Compound  Space group  Functional  Remark  Result
Rb2TlBi  P21/m  HSE06 hybrid DFT  -  theoretical band gap 0.57 eV
tetragonal MoPr2O6  I41/acd, no. 142  r2SCAN meta-GGA  -  bulk modulus 110 GPa
PaPrBa2S6  P21/c, no. 14  r²SCAN+rVV10  4f levels left out  energy above hull 0.0 meV/atom; density 4.85 g/cm³
LuCoC2O6  R-3, no. 148  r²SCAN+U  -  volume 10.7 Å³ per atom